r2SCAN+rVV10 gives Fm-3m DyH2(111) on P42/mnm MgF2(100) (remark: this method failed a lab check: work of separation) a separation work of 0.78 J/m^2. r2SCAN with HSE06 band edges gives AuNi on amorphous HfO2 (remark: a learned potential made the glass; doubtful) an E$_{F}$ − E$_{v}$ at the interface of 3.263 eV. r2SCAN with HSE06 band edges gives NbPt$_{2}$/ZnO (000-1) (remark: this method failed its lab check) an E$_{c}$ − E$_{F}$ at the interface of 0.55 eV and an E$_{F}$ − E$_{v}$ at the interface of 1.94 eV. a dielectric-dependent hybrid+SOC predicts that KTa$_{0.25}$Nb$_{0.75}$O$_{3}$/LaAl$_{0.25}$Sc$_{0.75}$O$_{3}$, (001) orientation, at the in-plane lattice constant of SrTiO$_{3}$ (remark: this method failed a lab check: barrier for electrons) has a barrier height for electrons going from the first layer to the second layer of 3.292 eV.